At the r²SCAN + spin-orbit coupling level, Hf3AlN (Cmcm) (r2SCAN structure, axes a < c < b) shows a ballistic-limit conductance per cross-sectional area, current crossing the (111) plane of 0.670 ×10¹⁵ S/m².
At the r²SCAN+rVV10 level, Hf0.5Zr0.5O2 + 6.25 at.% Ce (cation basis), orthorhombic Pbca, antipolar (clamped to the polar phase's (111) plane at -3% biaxial strain, in its own lowest orientation, one quasi-random Hf15Zr15Ce2O64 cell) (remark: not checked against measurements) shows an energy above the polar Pca2_1 film of -15.0 meV per formula unit.
According to PBE0-D3(BJ)/SMD//B3LYP-D4, the aqueous cleavage of the Si-Si bond of SiH2-SiH2 in the ring SiH2(SiH2)4 (a cluster model of amorphous silicon) by F⁻ (3 further explicit waters, etchant at 1 mol/L, associative path) (remark: this method missed its lab check) has a free energy of the product complex with respect to the isolated reactants at 25 °C of -13.2 kJ/mol.
At the harmonic transition-state theory on optB88-vdW//rev-vdW-DF2 level, the surface reaction AlF(ads) → Al(ads) + F(ads) on Rh(111) (remark: the same calculation in rev-vdW-DF2 missed its lab check on barriers) shows a log₁₀ of the forward rate constant k_f (s⁻¹) at 200 °C of -11.1, a log₁₀ of the forward rate constant k_f (s⁻¹) at 300 °C of -7.0, a log₁₀ of the forward rate constant k_f (s⁻¹) at 400 °C of -4.0, a log₁₀(k_−1/s⁻¹), reverse step, per site with θ = 1 for each reacting adsorbate, T = 300 °C of 12.0 and a log10 of the reactive sticking coefficient at 300 °C of 0.0.